Computed values

(101) orthorhombic CuLaBaS3 surface [Pnma], top layer Cu, then S and S
functional: r2SCAN
specific surface energy: 0.57 J/m2

(104) tetragonal Ir4Ge5 surface [P-4c2], top layer Ge, then Ge and Ge
functional: r2SCAN
work function Φ: 4.78 eV

LaGa2Al2 [I4/mmm], (001) surface, ending in half a plane of La over Ga
functional: r2SCAN
displacement of surface lanthanum atoms away from the middle of the slab: -0.38 Å

LiMn2O4 [C2/m], (001) surface, ending in half a plane of Mn over Li
functional: r²SCAN+U
displacement of surface manganese atoms away from the middle of the slab: -0.08 Å